Simulation summary

[HSE06 hybrid DFT] oxygen-vacancy–hydrogen complex near the interface of an amorphous HfO₂ film on amorphous InGa₃Zn₂O₈, 0.2 Å from interface 1 on the amorphous HfO₂ side (remark: one site in one model; includes a wider rearrangement of the stack; a lower structure may be missing; the passivant doesn't stay bonded at the defect; its depth differs with its charge; not checked against measurements): binding energy versus interstitial H 3.8 Å into amorphous HfO₂, positive if bound, p-type limit with E_F at the a-InGa₃Zn₂O₈ VBM = -0.01 eV, E_B, positive when bound, relative to interstitial H 3.8 Å deep in amorphous HfO₂, E_F at the centre of the amorphous InGa₃Zn₂O₈ gap = -0.01 eV, binding energy (positive if bound) relative to interstitial H 3.8 Å into the amorphous HfO₂, Fermi level at the CBM of amorphous InGa₃Zn₂O₈ = -0.01 eV
[PBE0-D3(BJ)/SMD//B3LYP-D4] the aqueous cleavage of the Ge-O bond of Ge(OH)3-OSiH3 (a cluster model of SiGe's oxide) by H2O2 (keeping its O-O bond), 3 further explicit waters, etchant at 1 mol/L, associative path (remark: this method missed its lab check): ΔG_RC relative to isolated reactants (T = 25 °C) = 17.5 kJ/mol, Gibbs free energy of the first transition state (Ge-O bond formation and H transfer) relative to the separated reactants at 25 °C = 49.3 kJ/mol, ΔG(INT) vs. separated reactants (adduct, 25 °C) = 46.0 kJ/mol, ΔG‡ of the second TS (Ge–O scission with H transfer, 25 °C) measured from the separated reactants = 70.1 kJ/mol, product-complex free energy at 25 °C, referenced to the free reactants = 35.7 kJ/mol
[LAK on r2SCAN geometries] a-GaZnO (Ga:Zn = 5:1), O atom (neighbours Ga at 1.88 Å (which has 4 O), Ga at 1.89 Å (3 O), Ga at 1.95 Å (5 O); 3.02 Å from the defect) at an O vacancy (charge +1; the missing O was bonded to 2 Ga and 1 Zn; nearest metals Ga at 1.9 Å, Ga at 2.0 Å, Zn at 2.5 Å, Ga at 3.0 Å and Ga at 3.2 Å) (remark: a learned potential made the glass; this form is never the stable one in HSE06): s-channel spin population in the atom's projector augmented-wave sphere = 0.007 electrons, α minus β p-electron population in the atom's PAW sphere = 0.043 electrons
[LAK on r2SCAN geometries] amorphous InGaZnO4, Zn atom (bonded to 4 O; 3.96 Å from the defect) at an O vacancy (charge 0; the missing O was bonded to 1 In, 1 Ga and 1 Zn; nearest metals Ga at 1.7 Å, Zn at 1.8 Å, In at 2.4 Å, Zn at 3.2 Å and In at 3.4 Å) (remark: such values missed their lab check; a learned potential made the glass): ⁶⁷Zn quadrupolar coupling constant C_Q = -22.7 MHz
[optB88-vdW//r2SCAN+rVV10] amorphous HfO2 with 6.7 OH per nm², reaction C5H13O2Si* + H2 → C5H14O2Si + H* at a full inhibitor layer of trimethoxy(propyl)silane (bound by Si(nPr)(OMe)3 + H* → SiC5H13O2* + CH4O; 2.5 per nm²), 1.19 nm² cell (remark: r2SCAN+rVV10 missed its lab check on layers' densities and losses; one patch of a glass that a learned potential made; the reference surface relaxed to a lower form): reaction energy with the products still adsorbed, referenced to the separated reactants = 1.74 eV, E(separated products) − E(separated reactants) = 2.44 eV, by-product desorption energy = 0.70 eV
[r2SCAN-D4//ωB97X-D3(BJ)] gas-phase dissociative electron attachment e⁻ + WO2(NEtMe)2 → WO2(NEtMe)⁻ + NEtMe (remark: not checked against measurements): 0 K thermochemical threshold energy = 2.14 eV
[r2SCAN+rVV10] wurtzite GaN with Gd on 33.3% of the cation sites, (0001) film at -3% biaxial strain, one quasi-random Ga32Gd16N48 cell, single domain (remark: not checked against measurements): piezoelectric modulus e33 = 0.68 C/m², piezoelectric modulus e31 = -0.83 C/m², piezoelectric modulus e15 = -0.73 C/m², effective e31 of a clamped film = -1.14 C/m²
[r2SCAN meta-GGA] P42/nmc-phase ZrO₂ whose cation sites are 6.25% Ga and whose O sites are 1.56% vacant, the vacancies compensating the dopant, in-plane lattice fixed to the polar phase's (111) plane at +3% biaxial strain, most stable orientation of this phase, one Zr₃₀Ga₂O₆₃ special quasirandom structure (remark: not checked against measurements; the tetragonal cell is distorted, and is tetragonal only on average): calculated band gap (counting any defect levels) = 4.4 eV
[CCSD(T) with measured sublimation enthalpies and rev-vdW-DF2's formation energy of the solid] the reaction Ru(tmm)(CO)3(g) + AlCl3(g) + 1/2 H2(g) → RuAl(s) + 2 C2H2(g) + 3 CO(g) + 3 HCl(g), tmm: trimethylenemethane: reaction enthalpy ΔH at T = 298 K = 7.27 eV
[transition-state theory on PBEsol] a single Ru adatom at an A step (with a square microfacet), with Al in every third site of its edge, of Ru(0001) (remark: the same calculation in r2SCAN+rVV10 missed its lab check on barriers; the added element's arrangement is assumed; the prefactor is assumed, and may be tenfold off): step-edge exchange rate per path for adatom descent at 25 °C = 14000 s⁻¹, step-edge exchange rate per path for adatom descent at 100 °C = 670000 s⁻¹, step-edge exchange rate per path for adatom descent at 250 °C = 5.5e+07 s⁻¹, step-edge exchange rate per path for adatom descent at 400 °C = 6.4e+08 s⁻¹
[HSE06 on r2SCAN geometries] a-InGaO (In:Ga = 2:1), In atom (bonded to 6 O at 2.10 to 2.43 Å) (the lower in coupling of 2 such), melt-quench model no. 1, without defects (remark: such values missed their lab check, which had only other elements; a learned potential made the glass): ¹¹⁵In C_Q = -278 MHz
[r2SCAN meta-GGA] zinc-blende InP, Si substitutional on P (Si_{P}), charge -1, atom: P with 4 In at 2.54 to 2.58 Å, 4.2 Å from the defect: P Bader charge q (ground state) = -0.83 e, Δq_Bader(P) relative to the pristine bulk = -0.01 e